1. In2GaP2As (P3m1): PET-OMAD-S (machine-learned potential) average volume per atom 24.5 Å³/atom
2. Fe2CoPtNi2 (P4mm), -2.4% biaxial strain in (110), no Poisson relaxation: PET-OMat-S (machine-learned potential) lowest optical-branch frequency at the BZ center (negative for an imaginary mode) 89.37 cm-1
3. cassiterite (SnO2), uniaxially strained by +1.6% along [110], zero transverse strain: HSE06 lowest optical-branch frequency at the BZ center (negative for an imaginary mode) 138.9 cm-1
4. Pb5C4Ge (Cm): WC (remark: doubtful: it includes the strain energy of another functional's geometry) E_form 1.27 eV/atom
5. HgBe4Se4Te (Imm2): HSE06 lowest optical-branch frequency at the BZ center (negative for an imaginary mode) 31.93 cm-1
6. TiVN (P4/mmm): PBEsol elastic-constant Debye temperature T_D 589.4 K
7. MgAgZn (P-6m2): PBEsol average volume per atom 17.0 Å³/atom
8. Na2CoSnI6 (R3): r²SCAN (remark: doubtful; without LO-TO splitting) highest phonon wavenumber at q = 0 (without LO–TO splitting) 144 cm-1
9. Sc2Co3Ga (R-3m), at p = 2.5 GPa: r²SCAN lattice parameter along the a axis 4.978 Å, cell parameter along the c axis 11.44 Å, mass density 6.827 g cm⁻³, average nearest-neighbor distance ⟨d_NN⟩ 2.520 Å, minimum first-shell coordination distance d_min of Ga 2.388 Å, maximum first-shell Ga–neighbour separation r_max 2.388 Å
10. Sn4SSe3 (R-3m), -3.6% uniaxial strain along [1-100]: LC-ωPBE+SOC (remark: doubtful: the cells may be in different spin or electronic states, so their differences needn't come from the stated change) average volume per atom 26.0 Å³/atom
11. LiMoOsGa (F-43m): PBEsol average volume per atom 13.5 Å³/atom
12. YSF (P63mc): PBEsol+D3(BJ) lowest optical-branch frequency at the BZ center (negative for an imaginary mode) 61.10 cm-1, average electronic part of the relative permittivity 4.703, zero-frequency electronic refractive index (directional average) 2.169, birefringence Δn (n_e − n_o) 0.073